First-principles data

monoclinic InGa5P2As4 (Pm); GFN1-xTB (tight binding); polycrystalline longitudinal sound velocity 4.591 km s⁻¹; polycrystalline shear wave velocity 2.437 km s⁻¹; Debye temperature ΘD from the average sound velocity 282.3 K
tetragonal AgCu (P4/mmm); r2SCAN; lattice constant a 2.848 Å; unit-cell edge length c 17.72 Å; crystal density 9.903 g/cm3; mean nearest-neighbour (NN) spacing 2.624 Å; minimum interatomic distance 2.461 Å [experimental value: AgCu (amorphous): density 9.75 g/cm³ (metallic glass)]
(100)-oriented tetragonal TlGaSe2 surface (I4/mcm), 15.9-Å-thick slab; PBEsol; IP 5.55 eV
cubic Ti3ZnN (Pm-3m), neutral B interstitial defect, supercell of 35 atoms; r2SCAN; largest displacement magnitude among host-lattice atoms 0.097 Å
Mn2Pt9Sn (P4/mmm); r2SCAN; lattice constant a 3.955 Å; unit-cell edge length c 11.83 Å
rhombohedral ScVO3 (R-3); HSE06 (remark: doubtful: it includes the strain energy of another functional's geometry); ΔEf -3.23 eV/atom
WAgCu, (100) film, about 11 Å thick, with Ni for the outermost Ag; PBEsol; workfunction 4.64 eV
tetragonal TbIr2Si2 (P4/nmm); r2SCAN+SOC; net spin moment 1.22 μB/atom